DFT results

formula  symmetry  case  theory  remark  result
P42/mnm phase of SnO2 containing 1.1×10²¹ selenium atoms per cm³ in place of 2.08% of its oxygen atoms  -  periodic array of neutral dopants, at the undoped r2SCAN lattice, site symmetry m, no spin-orbit coupling  r2SCAN  not checked against measurements; another form is close in energy, and other methods may prefer it  calculated mean energy of the Se p level in the gap (above the valence band edge) 0.64 eV; calculated bottom of the Se p level in the gap (above the valence band edge) 0.61 eV; calculated top of the Se p level in the gap (above the valence band edge) 0.67 eV; occupation of the in-gap Se p state 100 %; share on Se of the Se p level in the gap 44 %
elementary step Rh(CH2CHCH2)(CO)* + * → Rh(CH2CHCH2)* + CO* on Rh(211)  -  -  r2SCAN+rVV10//rev-vdW-DF2  the same calculation in rev-vdW-DF2 missed its lab check; the saddle is mainly another motion than the bond's breaking; the slab's lower magnetic state isn't used  forward activation barrier from the adsorbed reactant 0.40 eV
gas-phase ion-pair formation e⁻ + CuCp(OH) → CuCp⁺ + OH⁻ + e⁻  -  -  r2SCAN-D4//ωB97X-D3(BJ)  not checked against measurements; the double hybrid and the other functionals disagree  thermochemical reaction threshold ΔE(0 K) 9.15 eV
Si2N2O  Cmc21  vacancy of N next to interstitial H, charge -1, spin 1/2, about C1 symmetry, nucleus: O with 2 Si at 1.62 to 1.66 Å, 1.66 Å from the atom with the most spin  PBEsol on HSE06 geometries  this charge is never the stable one  ¹⁷O Fermi contact term -9.63 MHz; ¹⁷O dipolar hyperfine coupling T (A∥ = a_iso + 2T) -2.96 MHz; ¹⁷O quadrupole coupling constant -4.13 MHz; site spin magnetisation (Voronoi-cell integration) 0.021 electrons
reactant complex of the gas-phase reaction CH3CH2SH + Si(OH)3(Si(OH)3) → SiH(OH)3 + Si(OH)3(SCH2CH3)  -  singlet; second reactant: a molecular model of an oxygen vacancy, which is an Si-Si bond; surface modeled: silica  PW6B95-D3(BJ)//ωB97X-D3(BJ)  not checked against measurements  enthalpy change from the free reactants at 298 K -27.5 kJ/mol
amorphous InGaZnO_x (In/Ga/Zn molar ratio 1/1/2)  -  O atom (bonded to 3 Ga; 3.13 Å from the defect) at interstitial H (charge -1; as H on metal; nearest metals Zn at 1.7 Å, In at 1.9 Å, Zn at 2.3 Å, Zn at 2.9 Å and Ga at 3.1 Å)  r2SCAN  such values missed their lab check; a learned potential made the glass; usually not the lowest form at this charge; includes a lasting rearrangement of the glass  ¹⁷O quadrupolar coupling constant C_Q 5.50 MHz; asymmetry ηQ of the quadrupole coupling tensor 0.61
amorphous InGaZnO4 of low density (5.53 g/cm³)  -  Ga atom (bonded to 6 O; to 5 O without the defect; 2.49 Å from the defect) at interstitial H (charge -1; as a hydroxyl; nearest metals Ga at 2.4 Å, Ga at 2.5 Å, Zn at 2.5 Å, Zn at 2.7 Å and In at 2.9 Å)  r2SCAN  such values missed their lab check; a learned potential made the glass; metals trap two of the electrons, and in HSE06 such forms are almost never as stable as charge +1; includes a lasting rearrangement of the glass  NQCC C_Q for Ga-71 17.4 MHz; asymmetry ηQ of the quadrupole coupling tensor 0.55
amorphous oxide of In and Ga in the atomic ratio 3:1  -  O atom (bonded to 4 In at 2.17 to 2.25 Å), non-defective cell, melt-quench realization 4  r2SCAN with semicore states  such values missed their lab check; a learned potential made the glass  ¹⁷O quadrupolar coupling constant C_Q 2.17 MHz
SnF4(001)  -  reaction Sn* + F* + Hhfac(g) → Sn(hfac)* + HF(g) at a top Sn atom (originally bonded to 6 F), 1.65 nm² cell  HSE06-D3(BJ)//r2SCAN+rVV10  not checked against measurements  ligand-uptake reaction energy 0.16 eV
Y-substituted rutile TiO2 (8-f.u. supercell, 2 Y_Ti, 1 oxygen vacancy)  -  most stable configuration found, (101)-oriented film pseudomorphic on IrO2, P1 symmetry  LDA  not checked against measurements; the rutile cell is partly reconstructed  strain energy with respect to the stress-free structure 67.9 meV per formula unit; ⟨σ∥⟩ (tension positive) -1.7 GPa; in-plane strain εa imposed through the basal lattice constant (tensile > 0) -5.45 %; strain applied to the film plane via the c lattice parameter (tension positive) 1.28 %
the reaction cyclo[CH(SiCl)CHCHCHCH]* → cyclo[CH(Si)CHCHCHCH]* + Cl* on Ni/Si-terminated NiSi(010) (axes b < a < c)  -  -  harmonic transition-state theory on rev-vdW-DF2  this method missed its lab check on barriers  log10(kf/s⁻¹) at 200 °C 8.2; log10(kf/s⁻¹) at 300 °C 8.9; log10(kf/s⁻¹) at 400 °C 9.5
1,3-dimethylimidazol-2-ylidene adsorbed on bare Cu2O(111)  -  coverage 0.81 per nm², reacted: C5H8N2O (with O from the surface, unbound)  r2SCAN+rVV10  other products may be lower  energy change on reactive adsorption of the gas-phase molecule (negative if exothermic) -2.87 eV
amorphous Hf0.5Zr0.5O2 on amorphous SiO2  -  Hf atom (bonded to 6 O at 1.95 to 2.18 Å; 0.2 Å into the amorphous Hf0.5Zr0.5O2 from the interface) in a stack  HSE06 ΔSCF  atoms' shifts narrowly missed their lab check; one small model of the interface; the frozen core made Hf's shifts 21% too large in test molecules  Hf 4f CLS vs. mean BE inside a-Hf0.5Zr0.5O2 -0.09 eV
isolated I⁰–Xe⁰ atom pair  -  lowest-lying state found, measured from the free-atom dissociation limit  scalar-relativistic MP2  not checked against measurements  interatomic potential at 1.4 Å 82.38 eV; interatomic potential at 1.5 Å 58.94 eV; interatomic potential at 1.6 Å 42.26 eV; interatomic potential at 1.8 Å 22.22 eV; interatomic potential at 2 Å 11.72 eV; interatomic potential at 2.2 Å 5.989 eV
O vacancy near the interface of SiO2 on relaxed Si0.25Ge0.75(001)  -  0.1 Å into the Si0.25Ge0.75 from interface 1, total charge 0, reaction: Si-Si + H2O → Si-OH + H-Si  r2SCAN+rVV10  one path at one site in one model; not checked against measurements  forward activation energy 2.07 eV; Ea,rev 1.78 eV; EFS − EIS 0.29 eV
stepwise complex formation equilibrium [ZrCl4(H2O)2] + Cl⁻ ⇌ [ZrCl5(H2O)]⁻ + H2O in aqueous medium  -  -  PBE0-D3(BJ)/SMD//B3LYP-D4 with no outer waters  the same calculation in ωB97M-V/SMD missed its lab check; the method's mean absolute error on like measurements is 8.8 log units  log10 of the stability constant at 25 °C 8.6